Computed values

ωB97M-V//PBE0-D3(BJ) gives the gas-phase reaction Ti(OMe)3(SMe) → Ti(OMe)3 + SMe (remark: not checked against measurements) a Gibbs free energy of reaction at 700 K and 1 bar of 138 kJ/mol.

ωB97M-V//ωB97X-D3(BJ) gives the gas-phase dissociation Ti(NMe2)3(OSiH3)⁻ → Ti(NMe2)3⁻ + SiH3O (remark: not checked against measurements; a ground state's spin is unsure) a ΔE_diss(0 K) of 5.85 eV.

r2SCAN+rVV10 predicts that a surface Ir atom (bonded to 9 Ir, and to N of the adsorbate; 1.1 Å below the adsorbate-free surface's top heavy atom) beside intact adsorbed HNEtMe on Ir(111), with a quarter layer of O in fcc hollows (2×2) (coverage 0.98 per nm²) has a min. Ir-Ir bond distance of 2.71 Å, a d_max(Ir–Ir) of 2.79 Å and an Ir–N(ads) bond length of 2.20 Å.

LAK with a full core hole on r2SCAN geometries predicts that an O atom (of a hydroxyl; neighbours In at 2.13 Å (which has 6 O), In at 2.16 Å (6 O); H at 0.992 Å; 0.99 Å from the defect) at interstitial H (charge +1; as a hydroxyl; nearest metals In at 2.6 Å, In at 2.7 Å, In at 3.0 Å, In at 3.1 Å and In at 3.1 Å) in amorphous In-Zn oxide (In:Zn = 2:1) (1 eV broadening, energy scale calibrated to ZnO's measured peak) (remark: such values missed their lab check; a learned potential made the glass; includes a lasting rearrangement of the glass) has an O K-edge absorption onset at a cross section of 0.25 Mb of 532.87 eV, an O K-edge XAS intensity-weighted average energy (IWAE, 528–548 eV) of 539.38 eV, an O K-edge XANES peak energy (peak 1 of 2) of 534.5 eV and an energy of the 2nd of 2 peaks in the O K-edge XANES of 538.9 eV.

DFT (r2SCAN) predicts that a Ga atom (with a share of the trapped electrons; neighbours O at 1.89, 1.91 and 1.95 Å; nearest metal Ga at 2.47 Å; 4.14 Å from the defect) at interstitial H (charge -1; as a hydroxyl; nearest metals Ga at 2.5 Å, Ga at 2.7 Å, Ga at 3.1 Å, Ga at 3.3 Å and Ga at 3.3 Å) in gallium zinc oxide (amorphous, 2 Ga per 1 Zn) (remark: a learned potential made the glass; metals trap two of the electrons; includes a lasting rearrangement of the glass) has a number of s electrons gained within the atom's sphere on introducing the defect of 0.10.

PBEsol on r2SCAN geometries gives Nb_i in amorphous Ru50Zr50 (relaxed from the largest voids, mean over sites) (remark: not checked against measurements; a learned potential made the glass) an incorporation energy with respect to bulk Nb of 0.54 eV.

hybrid DFT (HSE06) gives near-interface Zn_Al in an a-Al2O3/a-InGaZn4O7 stack (5.1 Å into the amorphous Al2O3 from interface 2, at a site bonded to 5 O) (remark: one site in one model; includes a wider rearrangement of the stack; involves a charge at which the stack's own anions bond to each other; not converged with the cell's size; this method missed its lab check; includes rebonding) a ΔQ (+1/-1) of 13.3 amu^½ Å.

PBEsol ΔSCF on r2SCAN+rVV10 geometries gives a surface Ga atom (bonded to 3 N, and to F of the adsorbate; 0.1 Å below the adsorbate-free surface's top heavy atom; Ga-N 1.83 to 1.93 Å, Ga-adsorbate F 2.04 Å) beside intact adsorbed SiF4 on clean GaN(10-10) (coverage 1.01 per nm²) (remark: its lab check passed, but had no case like this; partly dissociated, with a bond stretched by over 18%; its calibration, in a metal, may not carry over) a Ga 2p3/2 core-level binding energy (CLBE, from the surface's pre-adsorption vacuum level, aligned to one measured peak) of 1122.04 eV.

PBEsol ΔSCF on HSE06 geometries gives a Si atom (bonded to 3 O at 1.62 to 2.17 Å and 1 H at 1.64 Å; bonded to the added H; 0.2 Å into the amorphous SiO2 from the interface) at an O vacancy with added 2 H (charge -2; 0.1 Å into the amorphous SiO2 from the interface) in a stack of orthorhombic Hf0.5Zr0.5O2(100) on amorphous SiO2 (remark: atoms' shifts narrowly missed their lab check; one small model of the interface; the alloy is an ordered stand-in; the frozen core made Si's shifts 12% too large in test molecules) a XPS binding-energy shift of Si 2p from the same atom's defect-free value of -2.22 eV, an initial-state contribution to the Si 2p core-level shift relative to the same atom without the defect of -1.49 eV and a final-state (screening) contribution to the Si 2p binding energy shift relative to the same atom in the defect-free structure of -0.73 eV.

r2SCAN-D4/SMD//B3LYP-D4 gives H2O attack on the Si-P bond of Si(OH)3-PH2 (P-doped Si cluster model) in aqueous solution, leading to its cleavage (3 further explicit waters, in pure water, an alternative to the lowest path found, direct path with no adduct) (remark: this method missed its lab check) an overall free-energy barrier ΔG‡ (25 °C, largest climb from the reactants or any earlier minimum) of 82.7 kJ/mol.

transition-state theory on r2SCAN+rVV10 predicts that the reaction Si2H6(g) + H* → SiH3* + SiH4(g) (exchange with a surface group; the molecule's Si atom gives one of its own H atoms to the leaving group, and takes the surface's) at a surface Sn atom next to Ge on (2×1) phase of H-covered Ge(001) (2.56 nm² cell) (remark: not checked against measurements) has a log10 of the reaction rate per free site in s⁻¹ from the gas at 1 Torr and 300 °C of -11.1, a log10 of the reaction rate per free site in s⁻¹ from the gas at 1 Torr and 400 °C of -9.1, a log10 of the reaction rate per free site in s⁻¹ from the gas at 1 Torr and 500 °C of -7.5, a lg(k/s⁻¹), adsorbed state → TS, at 300 °C of -3.1, a lg(k/s⁻¹), adsorbed state → TS, at 400 °C of -0.7 and a lg(k/s⁻¹), adsorbed state → TS, at 500 °C of 1.1.

DFT (r2SCAN) predicts that the V_Ti–Ar complex in tetragonal TiAl (P4/mmm) (Ar next to 4 Ti and 8 Al, including the vacancy's formation, Ar taken from Ar gas, removed Ti referred to the pure element) (remark: not checked against measurements; run without spin, though r2SCAN would give the crystal moments) has a solution energy without ZPE correction of 6.40 eV and a zero-point-corrected energy of solution ΔE_sol of 6.42 eV.

DFT (PBEsol) gives (001) cleavage of tetragonal FePd (P4/mmm) (L10 structure, cut between atomic planes 1.86 Å apart, with Fe outermost on one side and Pd on the other) a largest magnetic moment on any atom after rigid separation by 0.15 Å of 2.91 μB, a largest magnetic moment on any atom after rigid separation by 0.3 Å of 2.93 μB, a largest magnetic moment on any atom after rigid separation by 0.45 Å of 2.95 μB, a largest magnetic moment on any atom after rigid separation by 0.6 Å of 2.97 μB, a largest magnetic moment on any atom after rigid separation by 0.8 Å of 2.98 μB and a largest magnetic moment on any atom after rigid separation by 1.05 Å of 2.99 μB.

RPBE//rev-vdW-DF2 predicts that Ni(tmeda) adsorbed on Al-terminated Ni2Al3(10-11) (tmeda: tetramethylethylenediamine) (remark: the same calculation in rev-vdW-DF2 missed its lab check) has a formation energy (reference phases: Ni(s), CH4(g), NH3(g), H2(g)) of 6.47 eV.

DFT (r2SCAN) predicts that Sr on Si's site in β-Si3N4 (P63/m) (charge -2, Sr relaxed off the site, like an interstitial beside a vacancy) has a shortest Sr–N distance among the neighbors of Sr and of its initial site of 2.34 Å, a Sr–N stretching force constant for the nearest N among the neighbors of Sr and of its initial site of 6.4 eV/Å², a Sr–N distance for the 2nd to 3rd nearest N atoms among the neighbors of Sr and of its initial site of 2.47 Å, a Sr–N bond-stretching force constant k (2nd–3rd closest N among the neighbours of Sr and of its original site) of 3.1 eV/Å², an interatomic distance between Sr and the 4th nearest of the nitrogen atoms neighboring it or its starting position of 2.51 Å and a Sr–N bond-stretching force constant (4th closest N atom among the neighbours of Sr and of its original site) of 3.0 eV/Å².

RPBE on r2SCAN+rVV10 geometries gives isolated Ca atom on defective free-standing ML 1H-MoSe2 (one V_Se, upper Se sublayer) (remark: the same calculation in r2SCAN+rVV10 missed its lab check) an energy relative to an adatom on the pristine sheet at its deepest site of -2.41 eV and an energy at the through-sheet saddle point with respect to an adatom on the defect-free sheet of 3.17 eV.